{"formula": "PaOI₃", "sg": "Cmcm", "case": "(061) facet", "xc": "r2SCAN+rVV10", "surface energy per unit area [J/m^2]": 0.14}
{"formula": "CdZnTeSe", "sg": "R3m", "case": "interstitial H", "xc": "the study of a defect (r2SCAN, against HSE06's band edges)", "defect formation energy for a midgap Fermi level, minimized over the allowed atomic chemical potentials [eV]": 1.78}
{"formula": "NaMoO₃", "sg": "Cmcm", "xc": "SCAN", "ρ_calc [g/cm3]": 4.61, "density of states at the Fermi energy [per eV per atom]": 0.16}
{"formula": "SmZnAsO", "sg": "R3̄m", "xc": "HSEsol", "ρ_calc [g/cm3]": 7.18, "ΔE vs. competing phases [meV per atom]": 14}
{"formula": "gallium orthovanadate (GaVO₄)", "sg": "Cmcm", "case": "(112) facet", "xc": "DFT (r2SCAN)", "surface energy per unit area [J/m^2]": 0.58}
{"formula": "B1 hafnium(IV) carbide", "case": "dilute Y impurity", "xc": "DFT (r2SCAN)", "heat of solution of yttrium on the hafnium sublattice [eV]": 0.01, "enthalpy of solution of Y substituting for Hf at the solubility limit [eV]": 0.93, "volume change per Y atom substituting for Hf [Å^3]": 6.0, "binding energy E_bind of the Y–vacancy pair (Y on the Hf sublattice) [eV]": 0.45}
{"formula": "MgZr₂N₃", "sg": "I4/mmm", "xc": "DFT (r2SCAN)", "G-modulus [GPa]": 166, "modulus of elasticity [GPa]": 403}
{"formula": "K₂AuBi", "sg": "Cmcm", "xc": "DFT (r2SCAN)", "bulk modulus B [GPa]": 17}
{"formula": "aluminum orthotantalate (AlTaO₄)", "sg": "I4₁md", "xc": "r2SCAN+rVV10", "energy of the next band above the CBM at the same k-point, relative to the CBM [eV]": 0.78, "closest approach in energy of the top valence band to the next lower band around the VBM [eV]": 0.66, "effective hole mass mh* along the direction of smallest mass [m_e]": 1.64, "hole effective mass in the heaviest direction [m_e]": 2.08, "splitting between the spin-up and spin-down valence band maxima [eV]": 0.00, "energy separation between the highest and second-highest valence bands at the VBM k-point [eV]": 0.68}
{"formula": "Hf₂Si₂AsTe", "sg": "Pmna", "xc": "DFT (r2SCAN)", "formation energy per atom [eV per atom]": -0.73}
{"formula": "C36 TaZn₂", "sg": "P6₃/mmc", "xc": "DFT (r2SCAN)", "formation energy per atom [eV per atom]": -0.16}
{"formula": "Ag16Cd7PtSi8Se24S8", "sg": "Cm", "xc": "HSEsol", "theoretical electronic band gap [eV]": 0.99}
{"formula": "Zr7Sn16TcO47F", "sg": "Cm", "xc": "PBE0", "formation energy per atom [eV per atom]": -2.15}
{"formula": "Li₂Sc₂Hf₂N₅", "sg": "P3̄m1", "xc": "DFT (r2SCAN)", "ρ_calc [g/cm3]": 6.31, "ΔE vs. competing phases [meV per atom]": 28, "cohesive energy [eV per atom]": 6.12, "density of states at the Fermi energy [per eV per atom]": 0.11}
{"formula": "W4MoCrZn6Al12", "sg": "Pm", "xc": "r2SCAN+rVV10", "volume [Å^3/atom]": 14.3}
{"formula": "YSc2Ge6SbTe12", "sg": "P-1", "xc": "DFT (r2SCAN)", "magnetization M [μB per atom]": 0.00}
{"formula": "Na₂AuAs", "sg": "Cmcm", "case": "(100) facet", "xc": "DFT (r2SCAN)", "surface energy per unit area [J/m^2]": 0.42}
{"formula": "Tl₂Ti₅O₁₁", "sg": "C2/m", "case": "(100) facet", "xc": "r2SCAN+U+rVV10", "ionization potential (IP) [eV]": 5.46}
{"formula": "Ge₃Te₂O₁₂", "sg": "R3̄", "case": "(011̄5) facet", "xc": "DFT (r2SCAN)", "surface energy per unit area [J/m^2]": 0.77}
{"formula": "ordered Cs₂Li₂CuGaSe₂.₅S₁.₅", "sg": "P1", "xc": "DFT (r2SCAN)", "ρ_calc [g/cm3]": 4.35, "ΔE vs. competing phases [meV per atom]": 23, "cohesive energy [eV per atom]": 3.40}
{"formula": "Sc₃InS₆", "sg": "R3", "xc": "DFT (r2SCAN)", "volume [Å^3/atom]": 21.5}
{"formula": "Ce2Mo3O12", "sg": "P-421m", "xc": "DFT (r2SCAN)", "ρ_calc [g/cm3]": 4.00, "ΔE vs. competing phases [meV per atom]": 13, "cohesive energy [eV per atom]": 6.16, "experiment": "Ce2Mo3O12 (tetragonal, I41/a): density 4.83 g/cm³ (298 K)"}
{"formula": "UZr₇B₁₆", "sg": "P6/mmm", "xc": "DFT (r2SCAN)", "bulk modulus B [GPa]": 231}
{"formula": "Tl₄RhRu₃O₁₄", "sg": "Pmna", "xc": "DFT (r2SCAN)", "formation energy per atom [eV per atom]": -1.02}